La3Mg2Au3In (Amm2) | r2SCAN | computed energy gap including spin-orbit interaction 0.00 eV
Au7Pd3 (C2/m) | r2SCAN | computed energy gap including spin-orbit interaction 0.00 eV
In4Pt4Y3 (Immm) | r2SCAN | computed energy gap including spin-orbit interaction 0.00 eV
ZrTaGaC (P-6m2) | r2SCAN | computed energy gap including spin-orbit interaction 0.00 eV
AuZr3N (Cmcm) | r2SCAN | computed energy gap including spin-orbit interaction 0.00 eV
AuCo2Sc5 (I4/mcm) | r2SCAN | computed energy gap including spin-orbit interaction 0.00 eV
In2AuSr2 (C2/m) | r2SCAN | computed energy gap including spin-orbit interaction 0.00 eV
AuCu3Sr2As4 (P-4m2) | r2SCAN | computed energy gap including spin-orbit interaction 0.00 eV
IrIn2Sn (Cmcm) | r2SCAN | computed energy gap including spin-orbit interaction 0.00 eV
Ca3Ag3Sn (C2/m) | r2SCAN | computed energy gap including spin-orbit interaction 0.00 eV
SnY3N2 (P6_3/mmc) | HSE06 | computed energy gap including spin-orbit interaction 0.00 eV
Sn3Ag3Sc2 (Pmmm) | r2SCAN | computed energy gap including spin-orbit interaction 0.00 eV
BaZnSb2 (Pnma) | HSE06 | computed energy gap including spin-orbit interaction 0.00 eV
Ba3WN3 (P63/m) | HSE06 | computed energy gap including spin-orbit interaction 0.00 eV
SnMnMg30O32 (P4/mmm) | HSE06 | computed energy gap including spin-orbit interaction 2.68 eV
YPtGa3 (I4mm) | r2SCAN | computed energy gap including spin-orbit interaction 0.00 eV